Compound  System  Method  Remark  Result
gaseous IrO2  name: iridium dioxide  B2GP-PLYP-D3(BJ)//ωB97X-D3(BJ)  not checked against measurements  ionisation energy (vertical) 10.49 eV; AIE 10.21 eV; EA_v 3.34 eV; adiabatic electron affinity E<sub>ea</sub> 3.44 eV; vertical photodetachment energy of the anion 3.41 eV
gaseous Pt(CO)  name: carbonylplatinum  PBE0-D3(BJ)//ωB97X-D3(BJ)  not checked against measurements  ionisation energy (vertical) 9.21 eV; EA_v 1.09 eV; adiabatic electron affinity E<sub>ea</sub> 1.14 eV; vertical photodetachment energy of the anion 1.15 eV
gaseous TeO2F  name: fluorodioxotellurium  ωB97M-V//ωB97X-D3(BJ)  not checked against measurements  ionisation energy (vertical) 11.12 eV; adiabatic ionization energy (rearranged cation) 9.91 eV; EA_v 3.94 eV; vertical photodetachment energy of the anion 4.51 eV
gaseous CFClI2  name: chlorofluorodiiodomethane  r²SCAN-D4//ωB97X-D3(BJ)  this method's mean absolute error is over its lab check's limit  ionisation energy (vertical) 9.14 eV
gaseous HfH3  name: hafnium trihydride  PBE0-D3(BJ)//ωB97X-D3(BJ)  not checked against measurements  ionisation energy (vertical) 7.78 eV; AIE 7.35 eV; EA_v 0.42 eV
gaseous OsCl4  name: osmium tetrachloride  ωB97M-V//ωB97X-D3(BJ)  not checked against measurements; a ground state's spin is unsure  ionisation energy (vertical) 10.06 eV; AIE 9.13 eV; EA_v 3.74 eV; adiabatic electron affinity E<sub>ea</sub> 4.21 eV
gaseous SiO(OH)  name: hydroxooxosilicon  B2GP-PLYP-D3(BJ)//ωB97X-D3(BJ)  not checked against measurements  ionisation energy (vertical) 10.17 eV; AIE 9.08 eV; EA_v 2.12 eV; adiabatic electron affinity E<sub>ea</sub> 2.49 eV; vertical photodetachment energy of the anion 2.93 eV
gaseous Ga(vinyl)  name: vinylgallium  CCSD(T)//ωB97X-D3(BJ)  not checked against measurements  ionisation energy (vertical) 8.15 eV; AIE 7.98 eV
gaseous POI  name: iodooxophosphorus  r²SCAN-D4//ωB97X-D3(BJ)  not checked against measurements  ionisation energy (vertical) 9.88 eV; AIE 9.72 eV; EA_v 1.49 eV; adiabatic electron affinity E<sub>ea</sub> 1.85 eV; vertical photodetachment energy of the anion 1.97 eV
gaseous Mo(dmae)  name: (2-dimethylaminoethoxo)molybdenum  CCSD(T)//ωB97X-D3(BJ)  not checked against measurements  ionisation energy (vertical) 5.75 eV; AIE 5.36 eV
gaseous Mn(allyl)2  name: bis(allyl)manganese  ωB97M-V//ωB97X-D3(BJ)  not checked against measurements; a ground state's spin is unsure  ionisation energy (vertical) 6.34 eV; adiabatic ionization energy (rearranged cation) 5.96 eV; adiabatic electron affinity E<sub>ea</sub> 0.64 eV; vertical photodetachment energy of the anion 0.94 eV
gaseous Si2H6  name: disilane  PBE0-D3(BJ)//ωB97X-D3(BJ)  -  ionisation energy (vertical) 10.48 eV; AIE 9.46 eV
gaseous Ag(NH3)  name: amminesilver  PBE0-D3(BJ)//ωB97X-D3(BJ)  not checked against measurements  ionisation energy (vertical) 6.07 eV; AIE 5.91 eV; EA_v 0.51 eV; electron affinity (adiabatic, anion in loosely held pieces) 1.12 eV; VDE (anion optimizes to a loose complex of fragments) 1.34 eV
gaseous Mo(NtBu)(OH)  name: (tert-butylimido)(hydroxo)molybdenum  ωB97M-V//ωB97X-D3(BJ)  not checked against measurements  ionisation energy (vertical) 7.39 eV; AIE 6.98 eV; EA_v 0.89 eV; adiabatic electron affinity E<sub>ea</sub> 0.97 eV; vertical photodetachment energy of the anion 0.98 eV
gaseous TiF4(NCMe)  name: (acetonitrile)tetrafluorotitanium  B2GP-PLYP-D3(BJ)//ωB97X-D3(BJ)  not checked against measurements  ionisation energy (vertical) 13.61 eV; adiabatic ionization energy (rearranged cation) 11.11 eV; EA_v -0.04 eV; electron affinity (adiabatic, anion in loosely held pieces) 1.59 eV; VDE (anion optimizes to a loose complex of fragments) 3.08 eV
gaseous NO3  name: the neutral radical of the nitrato ligand  CCSD(T)//ωB97X-D3(BJ)  not checked against measurements  ionisation energy (vertical) 13.02 eV; adiabatic ionization energy (AIE) with the cation as a loose complex of fragments 11.28 eV; EA_v 3.65 eV; vertical photodetachment energy of the anion 4.04 eV
gaseous SnCl2(NH3)  name: amminedichlorotin  ωB97M-V//ωB97X-D3(BJ)  not checked against measurements  ionisation energy (vertical) 9.20 eV; AIE 8.75 eV; electron affinity (adiabatic, anion in loosely held pieces) 0.95 eV; VDE (anion optimizes to a loose complex of fragments) 1.98 eV
gaseous CuCl(SMe2)  name: chloro(dimethyl sulfide)copper  r²SCAN-D4//ωB97X-D3(BJ)  not checked against measurements; the double hybrid and the other functionals disagree  ionisation energy (vertical) 8.52 eV; AIE 8.50 eV; EA (adiabatic, to the rearranged anion) 1.36 eV; anion VDE (rearranged anion structure) 2.97 eV
gaseous SnF4(NHMe2)  name: (dimethylamine)tetrafluorotin  B2GP-PLYP-D3(BJ)//ωB97X-D3(BJ)  not checked against measurements  ionisation energy (vertical) 11.93 eV; adiabatic ionization energy (AIE) with the cation as a loose complex of fragments 9.28 eV; EA_v 0.15 eV; adiabatic electron affinity E<sub>ea</sub> 1.40 eV; vertical photodetachment energy of the anion 3.25 eV
gaseous GaF(OH)  name: fluoro(hydroxo)gallium  B2GP-PLYP-D3(BJ)//ωB97X-D3(BJ)  not checked against measurements  ionisation energy (vertical) 9.54 eV; AIE 8.45 eV; EA_v 1.94 eV; adiabatic electron affinity E<sub>ea</sub> 2.44 eV; vertical photodetachment energy of the anion 2.92 eV
gaseous ScEtCl2  name: dichloro(ethyl)scandium  B2GP-PLYP-D3(BJ)//ωB97X-D3(BJ)  not checked against measurements  ionisation energy (vertical) 9.28 eV; AIE 8.41 eV; EA_v 0.63 eV; EA (adiabatic, to the rearranged anion) 1.11 eV; anion VDE (rearranged anion structure) 1.51 eV
gaseous Pt(O2CH)2  name: bis(formato)platinum  r²SCAN-D4//ωB97X-D3(BJ)  not checked against measurements  ionisation energy (vertical) 9.18 eV; AIE 9.05 eV; EA_v 0.26 eV; EA (adiabatic, to the rearranged anion) 1.76 eV; anion VDE (rearranged anion structure) 3.51 eV
gaseous ZrEtCl3  name: trichloro(ethyl)zirconium  r²SCAN-D4//ωB97X-D3(BJ)  not checked against measurements  ionisation energy (vertical) 9.48 eV; AIE 8.70 eV; EA_v 0.55 eV; adiabatic electron affinity E<sub>ea</sub> 1.12 eV; vertical photodetachment energy of the anion 1.68 eV
gaseous SiH2(vinyl)  name: dihydrido(vinyl)silicon  PBE0-D3(BJ)//ωB97X-D3(BJ)  not checked against measurements  ionisation energy (vertical) 7.92 eV; AIE 7.24 eV; EA_v 0.79 eV; adiabatic electron affinity E<sub>ea</sub> 1.23 eV; vertical photodetachment energy of the anion 1.70 eV